DFT results

low-density amorphous InGaZnO4 (5.53 g/cm³), O atom (bonded to 3 Ga; 3.02 Å from the defect) at interstitial H (charge -1; as a hydroxyl; nearest metals In at 2.5 Å, In at 2.7 Å, Ga at 2.9 Å, In at 3.0 Å and Ga at 3.0 Å) by LAK on r2SCAN geometries (remark: such values missed their lab check; a learned potential made the glass; it may ionize in a larger cell; metals trap two of the electrons, and in HSE06 such forms are almost never as stable as charge +1) → ¹⁷O quadrupolar coupling constant C_Q 4.63 MHz